crystal; symmetry; case; functional; remark; result
PtNiSi2; Pmc21; -2% uniaxial strain along [010]; GGA-PBE; -; "a 3.513 Å; lattice constant b 5.738 Å; c-axis lattice parameter 5.425 Å; crystallographic density Dx 9.414 g/cm3; average nearest-neighbour interatomic distance 2.329 Å; shortest Pt–neighbor distance in the first coordination shell 2.395 Å"
CdMg2Bi2; P-3m1, No. 164; -; TPSS; -; cell volume per atom 29.0 A^3/atom
titanium monosilicide; Fm-3m, No. 225; -; SCAN; -; cell volume per atom 16.4 A^3/atom
Sc5InN6; P2/m, No. 10; -2% axial strain in the [010] direction; GGA-PBE; -; "hole effective mass mh* harmonically averaged over directions 0.394 m_e; elastic strain energy 5.421 meV atom⁻¹; σ (uniaxial, tension positive) -7.520 GPa"
Ga2InSb3; P3m1, No. 156; -; GGA-PBEsol; -; enthalpy of formation -0.10 eV per atom
ZrTa2Nb2N5; R-3m, No. 166; -; r²SCAN; -; average DOS within approximately ±0.2 eV of the Fermi level 0.405 states/eV per atom
Hf2TiMoO8; Cm, No. 8; -; CHGNet 0.3.0 (machine-learned potential); without LO-TO splitting; ω_max(Γ) 780 1/cm
ScInN2; P3m1, No. 156; -; MACE-MPA-0 (machine-learned potential); without LO-TO splitting; ω_max(Γ) 589 1/cm